Simulation summary

- cubic BN, boron-on-nitrogen antisite (BN), charge 0, spin 1, about Cs symmetry, nucleus: B with 3 N at 1.53 to 1.55 Å and 1 B at 1.73 Å, 1.73 Å from the atom with the most spin, mean of 2 alike: r2SCAN on HSE06 geometries (remark: the ground state is unsure) ¹¹B quadrupolar coupling constant CQ 0.31 MHz, Voronoi spin population of the atom 0.258 electrons